{"formula": "TiN(110)", "sg": "Fm-3m, cubic", "case": "slab thickness 16.5 Å, stepped termination, in-plane cell 4.23 Å × 5.98 Å", "xc": "r2SCAN", "remark": "r2SCAN probably overstates the clean faces' magnetism", "work function [eV]": 2.83, "lab value": "TiN (Fm-3m): work function = 3.74 eV (approximate value)"}